1. NbTaLi2O6 in R3, No. 146: DFT (r2SCAN) (remark: doubtful: it includes the strain energy of another functional's geometry) ΔH_mix relative to LiNbO3 (R3c) and LiTaO3 (R3c) 2.005 meV per atom